Simulation summary

Ge3Si5 [Amm2], +2% biaxial strain in the (100) plane
functional: PBE
computed smallest valence-to-conduction band gap at the same k-point: 0.452 eV